Simulation summary

## Heusler MnCo₂Ge, Li_Ge defect, 1 in 8
r2SCAN+rVV10 results
substitution energy: 2.28 eV